r2SCAN+rVV10 with PBEsol's Born charges and ε∞ gives a TiO₂/SnO₂ superlattice (rutile phase, (100) stacking) (1 and 1 cation planes in turn, stress-free, space group Cmm2, the ideal rutile cell's axes, single domain at 0 K and fixed strain) (remark: this method missed its lab check; the cell is polar, so this may be a frozen ferroelectric's response; undoped rutile TiO2 comes out much too soft) a mean static dielectric constant ε_0 of 34.9, a static permittivity ε_⊥ perpendicular to the layers of 21.5, a static dielectric constant along a of 21.5, a static permittivity in the b direction of 21.5 and a static relative permittivity along the c axis of 61.5. r2SCAN on r2SCAN+rVV10 geometries predicts that the reaction P-O + HF → P-F + H-O of one molecule with one P-O bond in BPSG with an atomic ratio B:P:Si = 3:2:14 (modeled as Si₂₈B₆P₄O₇₅) (P–O scission at a site chosen as representative, 1.56 Å bond, target P bound to 4 O, leaving-group O shared by 1 P and 1 Si with a bridging angle of 151°) (remark: the same calculation in r2SCAN+rVV10 missed its lab check on reaction energies; the glass is a bond-switching model) has an energy of reaction from the separated gas molecule and glass, negative when energetically favored of -0.28 eV.